Simulation summary

## monoclinic Sb4Ga3BN8 (space group Pm, no. 6)
PET-OMat-S (machine-learned potential) results
cell volume per atom: 16.5 Å³/atom

## orthorhombic ZnFeNiO4 (space group Imma, no. 74), -0.5% biaxial strain parallel to (100)
PBE results
cell volume per atom: 10.0 Å³/atom

## rhombohedral InBiSe2 (space group R-3m, no. 166)
PBEsol results
cell volume per atom: 27.4 Å³/atom

## monoclinic In6GaAlN8 (space group Pm, no. 6), 3 GPa
PBE results
cell volume per atom: 14.5 Å³/atom